formula & case & theory & remark & result \\
\hline
chlorinated monoclinic HfO2(-111), with 2.3 terminal Cl and 6.9 bridging Cl per nm² & reaction Cl* + HfCp(NMe2)3 → NMe2* + Hf(C5H5)Cl(NMe2)2 (HfCp(NMe2)3 = (cyclopentadienyl)tris(dimethylamido)hafnium), 1.31 nm² cell, gas at 10 Pa & transition-state theory on r2SCAN+rVV10 & this method missed its lab check on sticking probabilities; includes the strain of a crowded layer & activation energy for reaction out of the adsorbed state from the Arrhenius equation at 250 °C 1.94 eV; log10 of the prefactor of the reaction from the adsorbed state in s⁻¹ at 250 °C 10.9; log10 of the forward rate constant from the adsorbed state (s⁻¹) at 250 °C -7.7; common logarithm of the rate coefficient for the reverse process (per second) at 250 °C -6.5; log10 of the reactive sticking coefficient at 250 °C -20.6 \\
TiN(111) surface with a full O monolayer at bulk-continuation N sites, one in three O present as O-H & reaction O-H* + Hf(MeCp)2Me(OMe) → O-Hf(MeCp)2(OMe)* + CH4 (Hf(MeCp)2Me(OMe) = methoxo(methyl)bis(methylcyclopentadienyl)hafnium), 1.62 nm² supercell & rev-vdW-DF2//r2SCAN+rVV10 & r2SCAN+rVV10 missed its lab check on barriers; a lower path may exist & activation energy from the adsorbed state 0.98 eV; E$_{TS}$ − E(separated reactants) -0.15 eV \\
clean W(110) surface & reaction ZrCl4 → ZrCl3* + Cl* at a full inhibitor layer of butanethiol (bound by BuSH → C4H9S* + ½ H2; 6.1 per nm²), cell footprint 1.48 nm², gas pressure set to 10 Pa & transition-state theory on r2SCAN+rVV10 & not checked against measurements; from a constrained structure, not a true saddle; the top may be a constrained point on the way into the layer; with estimated vibrations & activation energy for reaction out of the adsorbed state from the Arrhenius equation at 250 °C 3.59 eV; log10 of the prefactor of the reaction from the adsorbed state in s⁻¹ at 250 °C 12.1; log10 of the forward rate constant from the adsorbed state (s⁻¹) at 250 °C -22.4; log10 of the reactive sticking coefficient at 250 °C -36.1 \\
clean Cu(111) surface & reaction Ru(EtCp)(dmpd) → Ru(dmpd)* + EtCp* (Ru(EtCp)(dmpd) = (2,4-dimethylpentadienyl)(ethylcyclopentadienyl)ruthenium) at a full inhibitor layer of 3-hexyne (bound by hexyne → C6H9* + ½ H2; 2.7 per nm²), cell footprint 1.48 nm², gas pressure set to 10 Pa & transition-state theory on rev-vdW-DF2//r2SCAN+rVV10 & not checked against measurements; a surface atom is drawn up, over an unknown barrier; from a constrained structure, not a true saddle; the final products' energy is unknown; with estimated vibrations & log10 of the net turnover frequency in s⁻¹ at 150 °C, neglecting competing reactions -35.3; log10 of the net turnover frequency in s⁻¹ at 250 °C, neglecting competing reactions -28.8; log10 of the net turnover frequency in s⁻¹ at 350 °C, neglecting competing reactions -24.4 \\
amorphous Si$_{3}$N$_{4}$ film surface with NH$_{2}$ and NH site densities of 4.3 and 4.3 nm⁻², respectively & H2 adsorbed on a full inhibitor layer of butyltrihydroxysilane (bound by Si(nBu)(OH)3 + NH2* → SiC4H11O3* + NH3; 3.4 per nm²), cell footprint 1.16 nm², gas pressure set to 10 Pa & transition-state theory on HSE06-D3(BJ)//r2SCAN+rVV10 & r2SCAN+rVV10 missed its lab check on layers' densities and losses; one patch of a glass that a learned potential made; the slab has a lower form & log10(equilibrium coverage) of the molecularly adsorbed species at 250 °C, as a fraction of sites and with reactions neglected -8.6 \\
amorphous MoO3 with 4.1 OH per nm² (a model of molybdenum's native oxide), carrying the product of O-H* + Ru(tmm)(CO)3 → O-Ru(CO)3(tmm·H)* & reaction Ru(CO)3(tmm·H)* + H2 → Ru(CO)2(tmm·H)(H2)* + CO, cell footprint 1.46 nm², gas pressure set to 10 Pa & transition-state theory on rev-vdW-DF2//r2SCAN+rVV10 & not checked against measurements; one patch of a glass that a learned potential made; with estimated vibrations & Arrhenius-form activation energy for release of the gaseous product from the surface at 250 °C 0.19 eV; base-10 logarithm of the product desorption rate constant in s⁻¹ at 250 °C 11.8 \\
clean Ru(0001) surface & reaction NiCp2 → C10H9Ni* + H* (by C-H scission; NiCp2 = bis(cyclopentadienyl)nickel) at a full inhibitor layer of (dimethylamino)trimethylsilane (bound by SiMe3(NMe2) → SiC5H14N* + ½ H2; 1.9 per nm²), cell footprint 1.57 nm², gas pressure set to 10 Pa & transition-state theory on rev-vdW-DF2//r2SCAN+rVV10 & not checked against measurements; from a constrained structure, not a true saddle; the inhibitors move aside, over an unknown barrier; the top may be a constrained point on the way into the layer; with estimated vibrations & activation energy for reaction out of the adsorbed state from the Arrhenius equation at 250 °C 0.78 eV; log10 of the forward rate constant from the adsorbed state (s⁻¹) at 250 °C 4.5; common logarithm of the rate coefficient for the reverse process (per second) at 250 °C 0.5; log10 of the reactive sticking coefficient at 250 °C -9.1 \\
α-cristobalite SiO$_{2}$(101) surface with a single-silanol density of 4.9 nm⁻² & reaction O-H* + Ru(tmm)(CO)3 → O-Ru(CO)3(tmm·H)* (Ru(tmm)(CO)3 = tricarbonyl(trimethylenemethane)ruthenium) at a full inhibitor layer of (dimethylamino)trimethylsilane (bound by SiMe3(NMe2) + H* → SiC3H9* + C2H7N; 2.5 per nm²), cell footprint 1.63 nm², gas pressure set to 10 Pa & transition-state theory on r2SCAN+rVV10 & not checked against measurements; from a constrained structure, not a true saddle; with estimated vibrations & activation energy for reaction out of the adsorbed state from the Arrhenius equation at 250 °C 2.09 eV; log10 of the prefactor of the reaction from the adsorbed state in s⁻¹ at 250 °C 12.4; log10 of the forward rate constant from the adsorbed state (s⁻¹) at 250 °C -7.7; common logarithm of the rate coefficient for the reverse process (per second) at 250 °C 5.0; base-10 logarithm of the per-site forward rate in s⁻¹ at 250 °C, assuming no reverse reaction -17.6 \\
wurtzite ZnO(0001) surface hydroxylated with 5.6 OH/nm² at bridging sites & reaction C6H6N* + H* → aniline at a full inhibitor layer of aniline (bound by aniline + OH* → C6H6N* + H2O; 4.9 per nm²), 1.44 nm² supercell & transition-state theory on HSE06-D3(BJ)//r2SCAN+rVV10 & r2SCAN+rVV10 missed its lab check on layers' densities and losses; the initial surface has a lower form; the loss may only thin the layer; the polar slab has an unscreened field & log10 of the net turnover frequency in s⁻¹ at 150 °C, neglecting competing reactions -9.2; log10 of the net turnover frequency in s⁻¹ at 250 °C, neglecting competing reactions -4.9; log10 of the net turnover frequency in s⁻¹ at 350 °C, neglecting competing reactions -2.0; log10 of the net turnover frequency in s⁻¹ at 450 °C, neglecting competing reactions 0.0 \\
clean Mo(110) surface & reaction [C4H9S]* + Si(NCO)4 → NCO* + [C4H9S]Si(NCO)3 at a full inhibitor layer of butanethiol (bound by BuSH → C4H9S* + ½ H2; 5.9 per nm²), cell footprint 1.54 nm², gas pressure set to 10 Pa & transition-state theory on rev-vdW-DF2//r2SCAN+rVV10 & not checked against measurements; from a constrained structure, not a true saddle; its electronic state is in doubt; the top may be a constrained point on the way into the layer; with estimated vibrations & activation energy for reaction out of the adsorbed state from the Arrhenius equation at 250 °C 2.50 eV; log10 of the forward rate constant from the adsorbed state (s⁻¹) at 250 °C -16.5 \\